Simulation summary

A (110) slab of AlGaP$_{2}$ [I-42d] (film thickness 5.8 Å) was studied in r2SCAN+D3(BJ), where its surface energy equals 1.19 J/m2.

A (10-10) slab of MoTiN$_{2}$ [P-3m1] (film thickness 9.9 Å) was studied in PBE, where its surface energy equals 1.85 J/m2.

Within r2SCAN, the (010) surface of TaWMo3 [Cm] (6.7 Å film) (remark: doubtful: it includes the strain energy of another functional's geometry) is found to have a surface energy of 3.22 J/m2.

Within PET-OMat-S (machine-learned potential), a (11-20) slab of AlScN$_{2}$ [R-3m] (film thickness 9.1 Å) is found to have a surface energy of 2.46 J/m2.

Within PBEsol, a (110) slab of L10 FeNi (film thickness 7.0 Å) is found to have a surface energy of 2.81 J/m2.

A (11-20) slab of GaInP$_{2}$ [P3m1] (film thickness 8.0 Å) was studied in revPBE+D3(BJ) (remark: doubtful: it includes the strain energy of another functional's geometry), where its surface energy equals 0.85 J/m2.

A (101) slab of bismuth oxyselenide [I4/mmm] (film thickness 7.3 Å) was studied in LDA, where its surface energy equals 0.60 J/m2.

Within WC, a (100) slab of PtBaSi$_{3}$ [I4mm] (film thickness 4.4 Å) (remark: doubtful: it includes the strain energy of another functional's geometry) is found to have a surface energy of 1.06 J/m2.

Within PW91, a (010) slab of Al$_{6}$WTi [C2/m] (film thickness 9.5 Å) (remark: doubtful: it includes the strain energy of another functional's geometry) is found to have a surface energy of 1.84 J/m2.

A (10-10) slab of Hf$_{3}$Sb$_{2}$S$_{3}$ [P-62m] (film thickness 12.5 Å) was studied in r2SCAN (remark: doubtful: it includes the strain energy of another functional's geometry), where its surface energy equals 1.12 J/m2.

Within SevenNet-l3i5 (machine-learned potential), a (11-20) slab of Ga$_{2}$InAsSb$_{2}$ [P3m1] (film thickness 8.8 Å) is found to have a surface energy of 0.32 J/m2.

A (11-20) slab of Pb$_{3}$SnC$_{2}$Ge$_{2}$ [P3m1] (film thickness 4.1 Å) was studied in PBE, where its surface energy equals 0.39 J/m2.

The (010) surface of Sn2Ge3Se2Te3 [Cm] (8.3 Å film) was studied in SevenNet-0 (machine-learned potential), where its surface energy equals 0.17 J/m2.

A (110) slab of niobium phosphide [I4$_{1}$md] (film thickness 4.7 Å) was studied in PET-OMAD-S+D3(BJ) (machine-learned potential), where its surface energy equals 3.06 J/m2.

Within SevenNet-l3i5 (machine-learned potential), a (001) slab of rock-salt calcium selenide (film thickness 11.9 Å) is found to have a surface energy of 0.35 J/m2.

Within PBEsol, a (100) slab of SnPd$_{2}$Ge [Pmn2$_{1}$] (film thickness 5.4 Å) (remark: doubtful: it includes the strain energy of another functional's geometry) is found to have a surface energy of 1.31 J/m2.

Within PBE+D3, a (110) slab of ZB indium phosphide (film thickness 6.3 Å) (remark: doubtful: it includes the strain energy of another functional's geometry) is found to have a surface energy of 0.79 J/m2. When it is measured, the surface energy is 0.86 J/m² ((110) face, fracture surface energy).

Within PET-MAD-S 1.6 (machine-learned potential), a (10-10) slab of In$_{2}$ScLa$_{3}$ [P-3m1] (film thickness 19.2 Å) is found to have a surface energy of 0.96 J/m2.

A (010) slab of NbTaSe$_{3}$ [P2$_{1}$/m] (film thickness 5.2 Å) was studied in PBE, where its surface energy equals 0.65 J/m2.

The (10-10) surface of wurtzite InN [P63mc] (12.2 Å film) was studied in PET-MAD-S 1.6 (machine-learned potential), where its surface energy equals 1.42 J/m2.

Within PBE, the (001) surface of ZrSi2 [Cmcm] (3.7 Å film) is found to have a surface energy of 1.55 J/m2.

Within PET-OMAD-S (machine-learned potential), the (100) surface of NbW2CN2 [C2] (9.1 Å film) is found to have a surface energy of 3.11 J/m2.

Within PBE, the (11-20) surface of Zr2CN [R-3m] (9.9 Å film) is found to have a surface energy of 2.98 J/m2.

Within SevenNet-0 (machine-learned potential), a (111) slab of AuCu3-type Pd$_{3}$La (film thickness 7.3 Å) is found to have a surface energy of 0.94 J/m2.

The (110) surface of TiMoRe2 [Fm-3m] (6.6 Å film) was studied in PBE, where its surface energy equals 3.06 J/m2.

A (001) slab of tetragonal gamma-lithium aluminate (film thickness 9.4 Å) was studied in LDA (remark: doubtful: it includes the strain energy of another functional's geometry), where its surface energy equals 1.83 J/m2.

Within PBEsol, a (11-20) slab of zinc zirconate [R3c] (film thickness 10.6 Å) is found to have a surface energy of 1.32 J/m2.

The (010) surface of GeSi2N4 [P21/m] (7.4 Å film) was studied in PBE (remark: doubtful: it includes the strain energy of another functional's geometry), where its surface energy equals 2.38 J/m2.

The (110) surface of thortveitite-type In2Ge2O7 [C2/m] (10.5 Å film) was studied in PBEsol, where its surface energy equals 0.93 J/m2.

Within PBE, a (010) slab of PdAg$_{2}$O$_{2}$ [Immm] (film thickness 9.1 Å) is found to have a surface energy of 0.70 J/m2.

Within PBEsol+D3(BJ), a (100) slab of T′-phase lanthanum cuprate (film thickness 10.0 Å) (remark: doubtful: it includes the strain energy of another functional's geometry) is found to have a surface energy of 1.49 J/m2.

A (11-20) slab of Cd$_{2}$Mg$_{2}$Se$_{3}$Te [P3m1] (film thickness 4.4 Å) was studied in r2SCAN+D3(BJ) (remark: doubtful: it includes the strain energy of another functional's geometry), where its surface energy equals 0.41 J/m2.